Computed values

crystal; space group; case; observed; method; result
Ta2SnC; P63/mmc; -; -; DFT-r2SCAN; net magnetic moment μ 0.0 Bohr magnetons per atom
Cu2ZnSiSeS3; P1; -; -; r2SCAN+rVV10; incompressibility 86 GPa
ScAlCO; P63mc; -; -; perturbation theory (r2SCAN); ε∞ used in AMSET 7.0
La5Pb3P; P63/mcm; -; -; DFT-r2SCAN; net magnetic moment μ 0.0 Bohr magnetons per atom
TiPt2; Immm; -; -; DFT-r2SCAN; "density ρ 15.90 g cm⁻³; decomposition energy (negative if stable) 43 meV per atom; E_coh 6.27 eV per atom; D(EF) 0.56 per eV per atom"
NdCoSi; P4/nmm; -; -; DFT-r2SCAN; "modulus of rigidity 42 GPa; Young modulus 105 GPa"
Mg2GaPN4; Pmn21; -; -; Boltzmann equation in the hybrid HSE06; "coherence (tunnelling) conductivity normalised to total κL at 300 K (HSE06 + BTE) 0.48 %; ratio of largest to smallest principal lattice thermal conductivity at 300 K from the phonon Boltzmann equation at the HSE06 level 1.52; smallest principal value of the HSE06 BTE lattice thermal conductivity tensor at 300 K 33.27 W/(m·K); mean fractional phonon linewidth ⟨Γ/ω⟩ at T = 300 K from HSE06 0.6 %; HSE06 lattice thermal conductivity κ_lat at 300 K, averaged over x, y and z 43.48 W/(m·K)"
strontium dialuminate; C2/c; -; refractive index 1.614 (at 589 nm, least principal value); r2SCAN, of the electrons alone, at long wavelengths; "double refraction 0.034; refr. index 1.630"
Mg2InPN4; Pmn21; -; -; DFT-r2SCAN; "modulus of rigidity 84 GPa; Young modulus 213 GPa"
brownmillerite barium indate; -; -; -; r2SCAN, averaged at 300 K, over all directions; ⟨mh*⟩ 0.75 m0
CuGa3As2Te2; P-4m2; -; -; DFT-r2SCAN; "lattice contribution to the thermal conductivity along a at 300 K (Boltzmann transport, r2SCAN functional) 15.29 W/(m·K); κph(300 K) parallel to b from the Peierls–Boltzmann equation at the r²SCAN level 15.29 W/(m·K); lattice thermal conductivity along [001] at 300 K obtained by solving the BTE with r2SCAN force constants 9.42 W/(m·K); phonon mean-free-path at a normalised accumulated thermal conductivity of 0.5 at 300 K (Peierls–Boltzmann equation, r²SCAN) 98.0 nm; lattice contribution to the thermal conductivity at 300 K (directional average, single isotope per element, r2SCAN + BTE) 13.69 W/(m·K); four-phonon scattering fraction for heat-carrying modes at 300 K from the Boltzmann transport equation with r2SCAN 12.0 %"
YRhGa3Ge(114) slab; I4/mmm; -; -; DFT-r2SCAN; work function 4.1 eV
CeHf7O16; P1; -; -; r2SCAN+rVV10; formation enthalpy -3.8 eV per atom
wurtzite-stannite Cu2HgGeS4; Pmn21; temperature: 300, bands: hse06, carriers: holes, doping: 19; -; AMSET without the carriers' screening of phonons (r2SCAN's bands fitted to HSE06's, with spin-orbit coupling); "AMSET hole drift mobility at T = 300 K 21 cm²/(V s); μh (AMSET, 300 K, second-best axis) 22 cm²/(V s); polar optical phonon (POP) fraction of intrinsic hole scattering at 300 K 96 %; intrinsic hole–polar-phonon scattering rate at 300 K 74.5 per ps; AMSET-calculated mobility at 300 K for a hole concentration of 10¹⁹ cm⁻³ 16 cm²/(V s); electrical conductivity σ computed with AMSET for 10¹⁹ cm⁻³ hole doping at 300 K 26 S/cm"
2H-copper aluminum oxide; -; -; CuAlO2 (rhombohedral, R-3m): density 5.104 g/cm³ (X-ray); r2SCAN0; "calculated Eg^dir 4.92 eV; density ρ 5.21 g cm⁻³; decomposition energy (negative if stable) -27 meV per atom"
MgAl2SiN4; Pmn21; -; -; DFT-HSE06; calculated Eg^dir 5.82 eV